DFT results

crystal & symmetry & theory & remark & magnetization M [Bohr magnetons per atom] \\
\hline
TaIBr4 & P-1 & r²SCAN & - & 0.00 \\
Ge3AsP2 & C2/m & r²SCAN & - & 0.00 \\
As4 Ge1 Hg2 Si1 & I-4, #82 & PBEsol & - & 0.00 \\
Cd1 Cu2 S4 Si1 & I-42m, #121 & r2SCAN+rVV10 & - & 0.00 \\
Bi2 S3 Sb2 & R-3m, #166 & vdW-DF-cx & - & 0.00 \\
N8 Zr7 & C2/m, #12 & r2SCAN+rVV10 & - & 0.00 \\
MgPdTe & F-43m & r2SCAN+rVV10 & - & 0.00 \\
B1 Rh3 Zr1 & Pm-3m, #221 & r²SCAN & - & 0.00 \\
As1 Sc3 Te2 & C2/m, #12 & PBEsol & - & 0.00 \\
Li2 Tl1 & Cmcm, #63 & r²SCAN & - & 0.00 \\
Sb2OS2 & P4/nmm & vdW-DF-cx & - & 0.00 \\
Ac1 Rh6 Sn4 & P-6m2, #187 & r²SCAN & - & 0.00 \\
Ba5 Cd1 Zn2 & I4/mcm, #140 & r2SCAN+rVV10 & the magnetic order is undecided & 0.07 \\
Hf3 N2 O3 & Cmcm, #63 & HSE06 & - & 0.00 \\
Pd5P2 & C2/c & r²SCAN & - & 0.00 \\
B2 Ir3 Th1 & P6/mmm, #191 & PBEsol & - & 0.00 \\